r2SCAN meta-GGA gives P substituting for C in Ti3AlC (space group R-3m) (1 in 7) a unit-cell edge length a of 5.959 Å, a unit-cell edge length c of 7.301 Å, a doped-site bond distance d_avg, averaged over the 6 nearest neighbours of 2.265 Å and an atomic volume change ΔΩ/Ω0 of 3.444 %. PET-OMat-S (machine-learned potential) gives the (100) surface of TiWNi4 (space group C2/m) (7.8 Å film) a surface energy per unit area of 2.44 J/m². PBEsol+D3(BJ) predicts that a Pb-for-In substitution (PbIn) in InGaAl3N5 (space group R3m) (site fraction 1/4) (remark: doubtful: the moment doesn't fit the electron count, so bands are partly filled on this k-mesh) has a calculated largest spacing between adjacent energy levels near the Fermi level of 0.580 eV and a calculated E_LUMO − E_HOMO of 0.000 eV. PET-MAD-S 1.6+D3(BJ) (machine-learned potential) predicts that As2SeS2 (space group Cm) has a modulus of rigidity (Hill average) of 17.78 GPa, an aggregate Young's modulus Y (VRH) of 42.33 GPa, a max. Γ phonon freq. (computed cell) of 343.9 cm-1, an enthalpy of mixing ΔH_mix from the C2/m end members As2Se3 and As2S3 of 10.54 meV/atom and a VRH Poisson's ratio of 0.191. MACE-MPA-0 (machine-learned potential) predicts that Ti2SeS2Te (space group P3m1) (remark: doubtful: it includes the strain energy of another functional's geometry) has an enthalpy of mixing ΔH_mix from the P3m1 end members Ti2Se3Te and Ti2S3Te of -20.26 meV/atom. DFT (PBEsol) predicts that neutral Se on the Te site (SeTe) in a sheet of Al2TeSe (36-atom supercell, elemental reference states) has an E_f of -0.87 eV. r2SCAN meta-GGA predicts that the (001) face of TiW (space group P2_1/m) (film 20.5 angstroms in thickness) has a surface energy per unit area of 2.49 J/m². DFT (PBE) gives Fe3Co2Ni (space group P-3m1) a polycrystalline transverse sound velocity of 2.155 km/s and a ΘD (elastic) of 321.4 K. PET-OMat-S (machine-learned potential) gives a neutral Se-on-In antisite (next to 4 Se and 2 Te) in In2TeSe (space group P4/mmm) (32-atom cell, from the pure elements) an E_f of 0.99 eV. PBE+D3(BJ) predicts that MgCdZn3O5 (space group Cm) has a mean atomic volume of 13.0 Å³ per atom. MS2 gives TiSi2O6 (space group C2) a calculated E_gap of 4.73 eV. DFT (PBE) gives F substituting for O (site 1 of 6) in HfZr3O8 (space group Pmm2) (12.5% F) a unit-cell edge length a of 3.597 Å, a unit-cell edge length b of 7.305 Å, a unit-cell edge length c of 5.242 Å, a doped-site bond distance d_avg, averaged over the 2 nearest neighbours of 2.150 Å and an atomic volume change ΔΩ/Ω0 of -0.274 %.